DFT (PBEsol) run on AgLaMoO₈W in I-4, No. 82 finished: mixing enthalpy with respect to I-4 LaAgMo₂O₈ and I-4 LaAgW₂O₈ = -1.106 meV per atom, hole effective mass (harmonic mean over directions) = 5.296 m_e